Simulation summary

Calculations on the reaction Cu(acac)2(g) + 3/2 [AlI3]2(g) + 5/2 H2(g) → CuAl(s) + 2 Al(acac)I2(g) + 5 HI(g) (acac: acetylacetonate) with RPBE//rev-vdW-DF2 (remark: this method missed its lab check, putting depositions too far uphill) yield an electronic energy change of the reaction, ΔE of 0.18 eV, a free energy change of the reaction at 200 °C, 1 bar of each gas of -1.35 eV, a free energy change of the reaction at 300 °C, 1 bar of each gas of -1.63 eV and a free energy change of the reaction at 400 °C, 1 bar of each gas of -1.91 eV.
Calculations on the reaction MoF5(g) + 17/8 Si2H6(g) → MoSi2(s) + 1/4 SiF4(g) + 2 SiF2(g) + 51/8 H2(g) with optB88-vdW//rev-vdW-DF2 (remark: this method missed its lab check, putting depositions too far uphill) yield an electronic energy change of the reaction, ΔE of -4.35 eV, a free energy change of the reaction at 200 °C, 1 bar of each gas of -7.42 eV, a free energy change of the reaction at 300 °C, 1 bar of each gas of -7.99 eV and a free energy change of the reaction at 400 °C, 1 bar of each gas of -8.57 eV.
Calculations on the reaction Ni(acac)2(g) + SiCl4(g) + 5 H2(g) → NiSi(s) + 2 CH2CHCHCCH2(g) + 4 HCl(g) + 4 H2O(g) (acac: acetylacetonate) with optB88-vdW//rev-vdW-DF2 (remark: this method missed its lab check, putting depositions too far uphill) yield an electronic energy change of the reaction, ΔE of 5.63 eV, a free energy change of the reaction at 200 °C, 1 bar of each gas of 2.89 eV, a free energy change of the reaction at 300 °C, 1 bar of each gas of 2.28 eV and a free energy change of the reaction at 400 °C, 1 bar of each gas of 1.68 eV.
With optB88-vdW//rev-vdW-DF2, we obtain for the reaction MoO2(acac)2(g) + 3 Si2H6(g) → Mo(s) + 2 CH2CCHCCH(g) + 6 SiO(g) + 12 H2(g) (acac: acetylacetonate) (remark: this method missed its lab check, putting depositions too far uphill) an electronic energy change of the reaction, ΔE of 15.81 eV, a free energy change of the reaction at 200 °C, 1 bar of each gas of 3.91 eV, a free energy change of the reaction at 300 °C, 1 bar of each gas of 1.75 eV and a free energy change of the reaction at 400 °C, 1 bar of each gas of -0.40 eV.
Calculations on the reaction ScCp3(g) + SiH4(g) → ScSi(s) + 3 CpH(g) + 1/2 H2(g) with rev-vdW-DF2 (remark: this method missed its lab check, putting depositions too far uphill) yield an electronic energy change of the reaction, ΔE of 1.37 eV, a free energy change of the reaction at 200 °C, 1 bar of each gas of 0.30 eV, a free energy change of the reaction at 300 °C, 1 bar of each gas of 0.06 eV and a free energy change of the reaction at 400 °C, 1 bar of each gas of -0.17 eV.
With rev-vdW-DF2, we obtain for the reaction 1/2 [RhCl(CO)2]2(g) + 1/2 H2O2(g) → Rh(s) + 2 CO(g) + 1/2 O2(g) + HCl(g) (remark: this method missed its lab check, putting depositions too far uphill) an electronic energy change of the reaction, ΔE of 2.37 eV, a free energy change of the reaction at 200 °C, 1 bar of each gas of 0.50 eV, a free energy change of the reaction at 300 °C, 1 bar of each gas of 0.16 eV and a free energy change of the reaction at 400 °C, 1 bar of each gas of -0.17 eV.
Calculations on the reaction TiCpCl3(g) + 7/4 N2H4(g) → TiN(s) + CpH(g) + 3/4 N2(g) + 3 HCl(g) + NH3(g) with rev-vdW-DF2 (remark: this method missed its lab check, putting depositions too far uphill) yield an electronic energy change of the reaction, ΔE of -0.17 eV, a free energy change of the reaction at 200 °C, 1 bar of each gas of -2.55 eV, a free energy change of the reaction at 300 °C, 1 bar of each gas of -2.94 eV and a free energy change of the reaction at 400 °C, 1 bar of each gas of -3.34 eV.
Calculations on the reaction Mo(N(CH3)2)4(g) + 5 NH3(g) → MoN(s) + 8 HCN(g) + 31/2 H2(g) with RPBE//rev-vdW-DF2 (remark: this method missed its lab check, putting depositions too far uphill) yield an electronic energy change of the reaction, ΔE of 15.03 eV, a free energy change of the reaction at 200 °C, 1 bar of each gas of 0.38 eV, a free energy change of the reaction at 300 °C, 1 bar of each gas of -1.92 eV and a free energy change of the reaction at 400 °C, 1 bar of each gas of -4.26 eV.
With rev-vdW-DF2, we obtain for the reaction 2 Ni(EtCp)2(g) + 3 AlI3(g) + 5/2 H2(g) → Ni2Al3(s) + 4 cyclo[C(CHCH3)CHCHCHCH](g) + 9 HI(g) (remark: this method missed its lab check, putting depositions too far uphill) an electronic energy change of the reaction, ΔE of 7.89 eV, a free energy change of the reaction at 200 °C, 1 bar of each gas of 3.38 eV, a free energy change of the reaction at 300 °C, 1 bar of each gas of 2.60 eV and a free energy change of the reaction at 400 °C, 1 bar of each gas of 1.82 eV.
With r²SCAN+rVV10//rev-vdW-DF2, we obtain for the reaction PtF6(g) + 1/2 B2H6(g) → Pt(s) + BF3(g) + 3 HF(g) (remark: this method missed its lab check, putting depositions too far uphill) an electronic energy change of the reaction, ΔE of -12.00 eV, a free energy change of the reaction at 200 °C, 1 bar of each gas of -13.56 eV, a free energy change of the reaction at 300 °C, 1 bar of each gas of -13.89 eV and a free energy change of the reaction at 400 °C, 1 bar of each gas of -14.22 eV.
With rev-vdW-DF2, we obtain for the reaction WCl5(g) + 5/2 H2(g) → W(s) + 5 HCl(g) (remark: this method missed its lab check, putting depositions too far uphill) an electronic energy change of the reaction, ΔE of 0.70 eV, a free energy change of the reaction at 200 °C, 1 bar of each gas of -0.30 eV, a free energy change of the reaction at 300 °C, 1 bar of each gas of -0.51 eV and a free energy change of the reaction at 400 °C, 1 bar of each gas of -0.72 eV.
Calculations on the reaction Ir(hfac)(CO)2(g) + 1/2 SiH(CH3)3(g) → Ir(s) + 1/2 Si(CH3)3(OC(CF3)(CHC(CF3)(O)))(g) + 1/2 Hhfac(g) + 2 CO(g) (Hhfac: hexafluoroacetylacetone (enol), hfac: hexafluoroacetylacetonate) with RPBE//rev-vdW-DF2 (remark: this method missed its lab check, putting depositions too far uphill) yield an electronic energy change of the reaction, ΔE of 1.08 eV, a free energy change of the reaction at 200 °C, 1 bar of each gas of -0.11 eV, a free energy change of the reaction at 300 °C, 1 bar of each gas of -0.34 eV and a free energy change of the reaction at 400 °C, 1 bar of each gas of -0.57 eV.
With r²SCAN+rVV10//rev-vdW-DF2, we obtain for the reaction Cu(acac)2(g) + H2(g) → Cu(s) + Hacac(g) + CH3CCH(g) + CH2CO(g) + H2O(g) (Hacac: acetylacetone (enol), acac: acetylacetonate) (remark: this method missed its lab check, putting depositions too far uphill) an electronic energy change of the reaction, ΔE of 2.54 eV, a free energy change of the reaction at 200 °C, 1 bar of each gas of 0.71 eV, a free energy change of the reaction at 300 °C, 1 bar of each gas of 0.34 eV and a free energy change of the reaction at 400 °C, 1 bar of each gas of -0.01 eV.
With optB88-vdW//rev-vdW-DF2, we obtain for the reaction 72/5 CuAl(s) + [Al(N(CH3)2)3]2(g) → 8/5 Cu9Al4(s) + Al4C3(s) + 6 AlN(s) + 9 CH4(g) (remark: this method missed its lab check, putting depositions too far uphill) an electronic energy change of the reaction, ΔE of -19.13 eV, a free energy change of the reaction at 200 °C, 1 bar of each gas of -24.52 eV, a free energy change of the reaction at 300 °C, 1 bar of each gas of -25.45 eV and a free energy change of the reaction at 400 °C, 1 bar of each gas of -26.38 eV.
With r²SCAN+rVV10//rev-vdW-DF2, we obtain for the reaction Cu(hfac)(cod)(g) + 3 AlH3(N(CH3)3)(g) → CuAl2(s) + AlH2(hfac)(g) + cod(g) + 3 N(CH3)3(g) + 7/2 H2(g) (cod: 1,5-cyclooctadiene, hfac: hexafluoroacetylacetonate) (remark: this method missed its lab check, putting depositions too far uphill) an electronic energy change of the reaction, ΔE of -1.31 eV, a free energy change of the reaction at 200 °C, 1 bar of each gas of -4.29 eV, a free energy change of the reaction at 300 °C, 1 bar of each gas of -4.86 eV and a free energy change of the reaction at 400 °C, 1 bar of each gas of -5.43 eV.
With RPBE//rev-vdW-DF2, we obtain for the reaction 5 Ta(CH3)3Cl2(g) + 25/3 NH3(g) → Ta5N6(s) + 7/6 N2(g) + 15 CH4(g) + 10 HCl(g) (remark: this method missed its lab check, putting depositions too far uphill) an electronic energy change of the reaction, ΔE of -8.83 eV, a free energy change of the reaction at 200 °C, 1 bar of each gas of -15.86 eV, a free energy change of the reaction at 300 °C, 1 bar of each gas of -17.04 eV and a free energy change of the reaction at 400 °C, 1 bar of each gas of -18.20 eV.
With optB88-vdW//rev-vdW-DF2, we obtain for the reaction Ru(acac)2(CO)2(g) + 3/2 HCHO(g) → Ru(s) + 3 C2H2(g) + 15/2 CO(g) + 11/2 H2(g) (acac: acetylacetonate) (remark: this method missed its lab check, putting depositions too far uphill) an electronic energy change of the reaction, ΔE of 15.85 eV, a free energy change of the reaction at 200 °C, 1 bar of each gas of 4.68 eV, a free energy change of the reaction at 300 °C, 1 bar of each gas of 2.73 eV and a free energy change of the reaction at 400 °C, 1 bar of each gas of 0.78 eV.
With RPBE//rev-vdW-DF2, we obtain for the reaction Ni(Me-amd)2(g) + 3 Al(CH3)3(g) → NiAl(s) + 2 Al(Me-amd)(CH3)2(g) + 5 CH3(g) (Me-amd: N,N'-dimethylacetamidinate) (remark: this method missed its lab check, putting depositions too far uphill) an electronic energy change of the reaction, ΔE of 3.45 eV, a free energy change of the reaction at 200 °C, 1 bar of each gas of 1.29 eV, a free energy change of the reaction at 300 °C, 1 bar of each gas of 0.91 eV and a free energy change of the reaction at 400 °C, 1 bar of each gas of 0.54 eV.
Calculations on the reaction Ni(Me-amd)2(g) + 2 N2H4(g) → Ni(s) + 8 HCN(g) + 9 H2(g) (Me-amd: N,N'-dimethylacetamidinate) with r²SCAN+rVV10//rev-vdW-DF2 (remark: this method missed its lab check, putting depositions too far uphill) yield an electronic energy change of the reaction, ΔE of 12.89 eV, a free energy change of the reaction at 200 °C, 1 bar of each gas of 1.18 eV, a free energy change of the reaction at 300 °C, 1 bar of each gas of -0.75 eV and a free energy change of the reaction at 400 °C, 1 bar of each gas of -2.69 eV.
With rev-vdW-DF2, we obtain for the reaction 7/3 Ti(C6H6)2(g) + 7 SiH2Cl2(g) → TiSi2(s) + 4/3 TiCl3(g) + 7/3 C6H6(g) + 5 SiCl2(g) + 7 C2H2(g) + 7 H2(g) (remark: this method missed its lab check, putting depositions too far uphill) an electronic energy change of the reaction, ΔE of 21.45 eV, a free energy change of the reaction at 200 °C, 1 bar of each gas of 10.61 eV, a free energy change of the reaction at 300 °C, 1 bar of each gas of 8.59 eV and a free energy change of the reaction at 400 °C, 1 bar of each gas of 6.55 eV.
Calculations on the reaction 3/4 Pt(s) + H2O2(g) → 1/4 Pt3O4(s) + H2O(g) with optB88-vdW//rev-vdW-DF2 (remark: not checked against measurements) yield an electronic energy change of the reaction, ΔE of -2.08 eV, a free energy change of the reaction at 200 °C, 1 bar of each gas of -1.97 eV, a free energy change of the reaction at 300 °C, 1 bar of each gas of -1.94 eV and a free energy change of the reaction at 400 °C, 1 bar of each gas of -1.92 eV.
Calculations on the reaction 13/6 [Al(N(CH3)2)3]2(g) + ZrCl4(g) → ZrAl3(s) + 4/3 AlCl3(g) + 13 CH3NCH2(g) + 13/2 H2(g) with rev-vdW-DF2 (remark: this method missed its lab check, putting depositions too far uphill) yield an electronic energy change of the reaction, ΔE of 22.46 eV, a free energy change of the reaction at 200 °C, 1 bar of each gas of 6.87 eV, a free energy change of the reaction at 300 °C, 1 bar of each gas of 4.13 eV and a free energy change of the reaction at 400 °C, 1 bar of each gas of 1.39 eV.
With r²SCAN+rVV10//rev-vdW-DF2, we obtain for the gas–solid reaction Co(CO)3(NO)(g) + 2 SiH2I2(g) → CoSi2(s) + 3 CO(g) + NO(g) + 4 HI(g), written per Co(CO)3(NO) molecule (remark: this method missed its lab check, putting depositions too far uphill) an electronic energy change of the reaction, ΔE of 4.80 eV, a free energy change of the reaction at 200 °C, 1 bar of each gas of 1.39 eV, a free energy change of the reaction at 300 °C, 1 bar of each gas of 0.76 eV and a free energy change of the reaction at 400 °C, 1 bar of each gas of 0.13 eV.
With rev-vdW-DF2, we obtain for the reaction 4/3 ScSi(s) + SiCl4(g) → 4/3 ScCl3(s) + 7/3 Si(s) (remark: not checked against measurements) an electronic energy change of the reaction, ΔE of -3.74 eV, a free energy change of the reaction at 200 °C, 1 bar of each gas of -2.86 eV, a free energy change of the reaction at 300 °C, 1 bar of each gas of -2.69 eV and a free energy change of the reaction at 400 °C, 1 bar of each gas of -2.53 eV.